Computed values

When a surface Co atom (bonded to 9 Co, and to 2 O of the adsorbate; 0.3 Å above the adsorbate-free surface's top heavy atom) beside the adsorbed product of the step O2 → O* + O* (O2 dissociates at its O-O bond) on bare Co(0001) (coverage 1.19 per nm²) is calculated with RPBE ΔSCF on r²SCAN+rVV10 geometries (remark: the product may have lower forms; about the mean of a spin-split line), the Co 2p3/2 relative binding energy (substrate line set to zero) is 0.01 eV.